Calculated properties

## HfN(100) (Fm-3m)/Li2Se(110) (Fm-3m) contact
r2SCAN+rVV10 with HSE06 band edges results
remark: this method failed a lab check: a barrier's change between two metals on one substrate
Schottky barrier to the conduction band: 0.697 eV
Schottky barrier to the valence band: 2.98 eV

## GaAsSb (Sb content 62.5%)/InGaAs (In content 68.75%) (substrate: GaAs0.375Sb0.625(001))
HSE06 with spin–orbit coupling results
conduction band offset Ec(In0.6875Ga0.3125As) − Ec(GaAs0.375Sb0.625): -0.580 eV
valence band offset Ev(GaAs0.375Sb0.625) − Ev(In0.6875Ga0.3125As): 0.425 eV
theoretical band gap of GaAs0.375Sb0.625: 0.616 eV
theoretical band gap of In0.6875Ga0.3125As: 0.461 eV